First-principles data

With PBEsol, we obtain for CdHgBe2Te4 (space group P3m1) (remark: without LO-TO splitting) a highest phonon wavenumber at q = 0 (without LO–TO splitting) of 479 cm⁻¹.

Calculations on MgPt5 (space group Cmmm) with MACE-MPA-0 (machine-learned potential) (remark: without LO-TO splitting) yield a highest phonon wavenumber at q = 0 (without LO–TO splitting) of 267 cm⁻¹.

With rVV10, we obtain for Zr2SnSSe5 (space group P3m1) (remark: without LO-TO splitting) a highest phonon wavenumber at q = 0 (without LO–TO splitting) of 289 cm⁻¹.

Calculations on dinickel boride (space group I4/mcm) (-2% (001) biaxial strain) with HSE06 (remark: without LO-TO splitting) yield a highest phonon wavenumber at q = 0 (without LO–TO splitting) of 491 cm⁻¹.